Simulation summary

We ran DFT (PBEsol) on CaMnTeSO8 [P3m1] (on the lattice of CaMgTeSO8) and found that its net magnetic moment μ is 0.4 μ_B/atom.